First-principles data

Mg₁₁CoMo₁₂O₄₈ [No. 5] by r2SCAN+U -> shear modulus 4 GPa, Young's modulus 12 GPa